formula; space group; case; functional; remark; result
wurtzite GaN; P63mc; Mn on Ga's site next to O on N's site, charge 0, spin 5/2, about Cs symmetry, nucleus: Ga with 4 N at 1.90 to 1.96 Å, 3.2 Å from the atom with the most spin; DD-PBE0 on HSE06 geometries; -; "nuclear quadrupole coupling constant (NQCC) of gallium-69 -11.2 MHz; Voronoi spin population of the atom 0.009 electrons"
Zr₄Al₃; P6/mmm, No. 191; C at a vacancy of Al near Al on Zr's site, on one Zr 2d site; LAK + defect scattering theory; "not checked against measurements; another form may be the real one"; direction-averaged residual resistivity per atomic percent in the dilute limit 41.6 μΩ cm per at.%
reaction Rh(CH2CHCHCH2)(Cp)* → Rh(cyclo[CCHCHCHCH])(CH2CHCHCH2)* + H* on Rh(211) precovered with 7.9 O per nm²; -; supercell area of 1.78 nm²; RPBE//rev-vdW-DF2; "the surface itself rearranges; the layer rearranges into a higher form than its reference, and a lower one may exist; the reactant is unbound in this method, so this means little"; activation barrier relative to the adsorbed reactant 0.97 eV
freestanding (111)-oriented cubic fluorite CeO₂ (Fm-3m) film 5 cation layers thick; -; HF coverage of 5 per 51 Å² on each side; r2SCAN+rVV10; not checked against measurements; "cation layer 1–2 spacing (surface layer = 1, avg. of both sides) 3.129 Å; cation layer 2–3 spacing (surface layer = 1, avg. of both sides) 3.134 Å"
zinc-blende gallium phosphide; -; Pt-on-Ga substitution, charge -2, spin 1/2, about Cs symmetry, nucleus: P with 3 Ga at 2.31 to 2.33 Å and 1 Pt at 2.32 Å, 2.32 Å from the atom with the most spin, mean of 2 alike; DD-PBE0 on HSE06 geometries; -; Voronoi spin population of the atom 0.051 electrons
bixbyite In2O3; Ia-3; Au on In's site, charge +1, spin 1/2, on the In site with 6 O at a mean 2.18 Å, about Ci symmetry, nucleus: Au with 6 O at 2.03 to 2.27 Å, part of the defect and with the most spin; HSE06; this charge is never the stable one; "Voronoi spin population of the atom 0.379 electrons; PAW-sphere s spin population of the atom 0.001 electrons; l = 1 component of the spin population in the atom's PAW sphere -0.012 electrons; atomic d spin population ρd (PAW sphere) 0.381 electrons"
alpha-bismuth telluride; -; Nb-on-Bi substitution; DD-RSH-CAM; -; "nearest-neighbour Nb–Te distance, charge state +2 2.72 Å; niobium displacement from the lattice site in the +2 charge state 0.12 Å; nearest-neighbour Nb–Te distance, charge state +1 2.81 Å; niobium displacement from the lattice site in the +1 charge state 0.19 Å; nearest-neighbour Nb–Te distance, charge state 0 2.87 Å; niobium displacement from the lattice site in the 0 charge state 0.24 Å"
amorphous In-Ga-Zn-O (In:Ga:Zn = 2:3:1); -; "O atom (bonded to 2 Ga and 1 Zn; 2.72 Å from the defect) at interstitial H (charge -1; as H on metal; nearest metals Zn at 1.6 Å, Ga at 1.7 Å, Ga at 3.2 Å, Ga at 3.5 Å and Zn at 3.6 Å)"; r²SCAN; "such values missed their lab check; a learned potential made the glass; usually not the lowest form at this charge"; "oxygen-17 quadrupolar coupling C_Q 4.25 MHz; quadrupolar asymmetry 0.37"
monoclinic zirconium dioxide; -; Au-on-Zr substitution, net magnetization 1 μB (q = -2), 0 μB (q = -3), metastable geometry for q = -3; HSE06; such values missed their lab check; "relaxation energy in charge state -2, from the equilibrium geometry of charge state -3 1.47 eV; SHR in charge state -2, from the geometry of charge state -3 55; effective phonon energy ħΩ in charge state -2, along the -2/-3 configuration coordinate 23 meV; relaxation energy in charge state -3, from the equilibrium geometry of charge state -2 1.32 eV; SHR in charge state -3, from the geometry of charge state -2 52; effective phonon energy ħΩ in charge state -3, along the -2/-3 configuration coordinate 21 meV"
adsorbed Al2 cluster on an α-cristobalite SiO₂(101) slab with areal densities of 2.4 nm⁻² for OSi(CH3)3 and 2.4 nm⁻² for OH; -; putative global minimum, unreacted with the surface; PBEsol; "the same calculation in r2SCAN+rVV10 missed its lab check; may include a change of the surface itself; an atom lies within the surface; includes the cost of raising sunken adatoms to the surface"; "average adatom–adatom binding energy per atom of the cluster, isolated-adatom reference (positive = attractive) 0.39 eV; energy to remove one atom from the cluster as an isolated adatom 0.77 eV"
wurtzite BeO; P63mc; B on Be's site next to Li on Be's site, in its lowest form at each charge; HSEsol; "the pair may not be bound; its two charges lie on unlike sites or axes; not checked against measurements"; "trap level Et − Ev (-2/0) 8.08 eV; ∂(ε(0/-2) − E_VBM)/∂P 28 meV/GPa; pressure dependence of the (0/-2) level depth below EC, d(EC − ET)/dP 21 meV/GPa"
alpha-aluminum oxide; -; Si-on-Al substitution paired with the O self-interstitial, C1 geometry, q = -3; RPBE at r2SCAN's lattice; may depend on the cell's size and k-points; "⟨d(Si–O)⟩ over 3 O neighbors of the defect Si 1.771 Å; smallest bond length r(O–Al) at the defect centre 1.771 Å"
hexagonal lanthana; -; Al-on-La substitution paired with a N-on-O substitution, charge 0, spin 1/2, on the O site with 6 La at a mean 2.73 Å, about Cs symmetry, nucleus: N with 5 La at 2.43 to 2.75 Å, part of the defect and with the most spin; r2SCAN on HSE06 geometries; this charge is never the stable one; "quadrupolar coupling constant CQ for nitrogen-14 5.71 MHz; Voronoi spin population of the atom 0.870 electrons"
germanium (space group Fd-3m) with a substitutional magnesium concentration of 1.4×10²¹ atoms/cm³ (3.12 at.%); -; periodically repeated neutral dopants, lattice constants fixed at the undoped r2SCAN values, no SOC, L-point conduction band edge; r²SCAN; the same calculation in HSE06 missed its lab check; "increase in the optical gap ΔEg,opt (undoped host, equal hole density in jellium) 1.296 eV; optical mass of the pristine host at the same hole density with compensating jellium 0.363 m0; unscreened plasma frequency ħω_p (undoped host, same hole density, compensating jellium) 3.22 eV"
solid Mg(C2H12B2N)2(dme) (C2H12B2N has SMILES [BH3-][N+]([BH3-])(C)C); -; C2/c molecular crystal with 4 formula units in the primitive unit cell; rev-vdW-DF2; -; "density 0.963 g/cm^3; unique-axis length 13.458 Å; lowest optical phonon frequency ω_opt(Γ) 26 1/cm"
zinc blende Al0.67Sc0.33N with Si on 4.17% of the cation sites and C on 4.17% of the anion sites; -; stress-free, one quasi-random Al30Sc16Si2C2N46 cell; r2SCAN+rVV10; -; "N effective coordination number 3.8; average bond distance of N to its bonded neighbors 1.946 Å; C effective coordination number 3.8; average bond distance of C to its bonded neighbors 1.930 Å"